DFT results

perovskite SrTiO3/LaScO3 (001) superlattice, alternating layers 1 and 1 cation planes thick, mechanically free by DFT (LDA) (remark: not checked against measurements) => energy relative to 0.5 perovskite SrTiO3 + 0.5 perovskite LaScO3 87.3 meV per formula unit